Simulation summary

[r2SCAN meta-GGA] (0 0 1) ScNiGa2 surface in Cmcm, Ga termination above ScNi: surface energy σ = 1.85 J/m²
[r2SCAN meta-GGA] (11-20) MgAl10O16 surface in R3m, half a plane of Al4O8 termination above MgAl6O8: surface energy σ = 2.00 J/m²
[r2SCAN+rVV10 with HSE06 band edges] TeSe2 in R-3m, Sb_Te center (remark: further charges may be stable): zero-phonon energy for hole capture at a centre of charge -1 = 0.25 eV, structural relaxation energy after a defect of charge -1 captures a hole = 0.16 eV, average vibrational quantum for hole capture by a center of charge -1 = 15 meV, lower limit on the Huang–Rhys factor for hole capture by a center of charge -1 = 10.4, crossing-point barrier for nonradiative multiphonon hole capture by the center in charge state -1 = 0.01 eV
[r2SCAN+rVV10 with HSE06 band edges] Bi2OS2 in P4/nmm, Sn_Bi center, 2c site at fractional coordinates (0.25, 0.25, 0.63), growth optimized for forming this defect: defect formation energy at mid-gap = 1.26 eV
[r2SCAN meta-GGA] rock-salt vanadium(III) nitride in Fm-3m, single zinc impurity atom (remark: it replaces V; with a chemical potential of -1.42 eV for the replaced atom): E_sol relative to the pure solute element = 1.36 eV
[HSE06 hybrid DFT] m-hafnium(IV) oxide, Lu_Hf–Lu_Hf pair (remark: the host may rearrange around Lu_Hf–Lu_Hf(+1); a lower state of Lu_Hf–Lu_Hf(+1) may be missing): binding energy (Fermi level at the host's own trapped hole's level, energy released on pairing) = 1.23 eV
[HSE06 hybrid DFT] (0 1 1) silver metagermanate surface in P212121, Ag termination above half a plane of Ag and O, from the bulk band edges: CBM depth below vacuum = 4.04 eV
[r2SCAN meta-GGA] (1 1 0) SrZn2 surface in Imma, Sr termination above Zn: work function Φ = 2.51 eV
[r2SCAN+rVV10] CdI2-type zirconium(IV) telluride, V_Te^{0} center, Te-rich growth conditions: unrelaxed defect formation energy = 3.35 eV, total moment difference (final − initial) = 0.0 Bohr magnetons
[r2SCAN meta-GGA] wurtzite gallium mononitride, Sc_Ga–N_i pair: (2+/+) defect level above the top of the valence band = -0.05 eV, (+/0) defect level above the top of the valence band = 0.87 eV, (0/-) defect level above the top of the valence band = 1.84 eV
[r2SCAN with HSE06 band edges] CaCo2O4 in Pnma, Cl_O center, 4c site at fractional coordinates (0.3, 0.25, 0.85), growth optimized for forming this defect (remark: further charges may be stable): defect formation energy at mid-gap = 3.06 eV
[HSE06 hybrid DFT] B3 aluminium arsenide, Te_As–V_As pair (remark: the host may rearrange around Te_As–v_As(-1); Te_As–v_As can rearrange into a lower defect): binding energy (EF at the CBM, energy released on pairing) = 0.98 eV
[r2SCAN with HSE06 band edges] wurtzite-kesterite Ag2ZnSiS4, V_Si center, under the most favorable growth conditions for the defect (remark: further charges may be stable): defect formation energy ΔHD,q (q = +3, EF = EV) = 1.58 eV, defect formation energy ΔHD,q (q = +2, EF = EV) = 0.64 eV, defect formation energy ΔHD,q (q = +1, EF = EV) = 1.42 eV, defect formation energy ΔHD,q (q = 0, EF = EV) = 2.36 eV, defect formation energy ΔHD,q (q = -1, EF = EV) = 3.77 eV, defect formation energy ΔHD,q (q = -2, EF = EV) = 5.58 eV
[HSE06 hybrid DFT] α-zinc metaphosphate, Zn_i center (remark: further charges may be stable): (2+/+) defect level above the top of the valence band = 5.18 eV, (2+/+) defect level below the bottom of the conduction band = 1.90 eV, (+/0) defect level above the top of the valence band = 5.30 eV, (+/0) defect level below the bottom of the conduction band = 1.78 eV
[r2SCAN meta-GGA] Sc2Co3Ir in R-3m, (01-12) surface, ending in 2 Co over Sc: work function Φ = 4.06 eV
[r2SCAN meta-GGA] (1 0 1) NbFeAs surface in Pnma, NbAs termination above Nb: surface energy σ = 1.70 J/m²
[r2SCAN meta-GGA] (0 0 1) CaTi2O4-type magnesium aluminium oxide surface, O termination above Al and, on the other side, MgO termination above O: mean specific surface energy = 1.82 J/m², energy of occupied surface states above the valence band maximum = 1.18 eV, bulk CBM minus lowest unoccupied surface-state energy = 1.08 eV, half the trace of the mean surface stress tensor (tensile positive) = -1.5 N/m [measured: MgAl2O4 (spinel, Fd-3m): mean surface energy = 1.8 J/m² (surface enthalpy, derived indirectly, oxide melt solution calorimetry)]
[r2SCAN meta-GGA] (1 0 1) TiRu4Al3 surface in I4/mmm, half a plane of Al termination above Ru, Al, Ru and Ti: surface relaxation Δz of the outer Al atoms (relative to the slab center, outward positive) = -0.20 Å
[r2SCAN+rVV10 with HSE06 band edges] C10H18N2O8Zn in P21/c, H vacancy, site 4e at 0.16 0.24 0.94, in equilibrium with the phases into which the crystal would decompose: defect formation energy at mid-gap = 1.79 eV
[HSE06 hybrid DFT] 4H-SiC in P63mc, S on C's site next to interstitial O (remark: S_C–O_i(+2) is lower with its parts further apart): (2+/0) defect level above the top of the valence band = 1.43 eV, (2+/0) defect level below the bottom of the conduction band = 1.71 eV
[r2SCAN+rVV10] (4 0 -1) Cr2TiTe6 surface in C2/m, Te termination above Te, Cr, Te and Ti: site-projected magnetic moment of the outermost Cr atoms = 2.88 Bohr magnetons
[HSE06 hybrid DFT] MgSiAsP in I212121, Fe_Mg center: (+/0) defect level above the top of the valence band = 0.07 eV, (+/0) defect level below the bottom of the conduction band = 1.82 eV
[r2SCAN with HSE06 band edges] LaVO4 in P21/c, Si on V's site (remark: further charges may be stable): (0/-) defect level above the top of the valence band = 1.46 eV, (0/-) defect level below the bottom of the conduction band = 3.69 eV
[r2SCAN with HSE06 band edges] low quartz (silicon(IV) oxide), Sb_Si center, under the most favorable growth conditions for the defect: defect formation energy ΔHD,q (q = +1, EF = EV) = -1.03 eV, defect formation energy ΔHD,q (q = 0, EF = EV) = 2.43 eV, defect formation energy ΔHD,q (q = -1, EF = EV) = 6.67 eV, defect formation energy ΔHD,q (q = -2, EF = EV) = 14.88 eV